Calculated properties

compound	case	theory	remark	EB(In 3d5/2) (adsorbate-free surface E_vac = 0, calibrated to one experimental line) [eV]
hydroxylated cubic bixbyite In₂O₃(111) (3.4 bridging OH/nm²)	surface In atom (bonded to 5 O; 1.3 Å below the adsorbate-free surface's top heavy atom) beside reacted SiMe3Cl (split into C3H9Si (on O) and Cl (on In)), surface coverage 0.56 nm⁻²	r2SCAN ΔSCF on r2SCAN+rVV10 geometries	its lab check passed, but had no case like this; its calibration, in a metal, may not carry over; other products may be lower	448.50